First-principles data

Hf2GeS4Se2 (space group Cm), -0.5% uniaxial strain along [010] by vdW-DF -> volume 26 Å³/atom
CsK2H6N3 (space group Cm) by DFT-HSE06 -> density 2.237 g/cm³, mean distance to the nearest neighbour 1.466 Å, lattice constant a 12.54 Å, lattice constant b 4.673 Å, lattice constant c 6.986 Å, β of the conventional cell 110.0 °
SrLa2Hg3 (space group P4/mmm), sheared by +1.5% between the [100] and [001] axes by PET-MAD-S 1.6 (machine-learned potential) (remark: without LO-TO splitting) -> top optical phonon 115 cm-1
SrAg5In (space group I-4m2) by DFT-PBEsol -> bulk modulus 78 GPa